LiScCoH₅ (P4/nmm, tetragonal), (001)-plane biaxial strain: +1.5% by DFT-PBE => length of lattice vector a 4.579 Å, lattice constant c 6.539 Å, ρ 2.807 g/cm3, mean nearest-neighbour distance 1.730 Å, d_min(Co–first shell) 1.555 Å, longest center-to-vertex distance in the Co coordination polyhedron 1.578 Å